r2SCAN gives interstitial H in the near-interface region of a pseudomorphic Al0.25Ga0.75As/GaAs(001) heterostructure (5.7 Å inside GaAs from interface 1, neighbours 1 As + 1 Ga (charge +1) and 1 Ga (charge -1)) (remark: one site in one model; shallow levels aren't counted; its depth differs with its charge) a stable charge with the Fermi level at the VBM of GaAs of 1 e and a stable charge with the Fermi level at the CBM of GaAs of -1 e.
HISS predicts that interstitial H in the near-interface region of the Al2O3/As-terminated GaAs(001) system (3.5 Å into the amorphous Al2O3 from interface 2, the lower As-terminated (001) face of GaAs against Al2O3, bonded to 1 O at charge +1, bonded to 1 Al at charge -1) (remark: one site in one model; shallow levels aren't counted; its depth differs with its charge) has a stable charge with the Fermi level at the VBM of GaAs of 1 e and a stable charge with the Fermi level at the CBM of GaAs of -1 e.
r2SCAN gives Ga at the As site near the GaAs(110) interface with HfO2 on top (3.1 Å from interface 1 toward the GaAs bulk, top (110) GaAs/HfO2 boundary, bonds to 4 Ga) (remark: one site in one model; shallow levels aren't counted) a stable charge with the Fermi level at the VBM of GaAs of 0.00 e and a stable charge with the Fermi level at the CBM of GaAs of -2 e.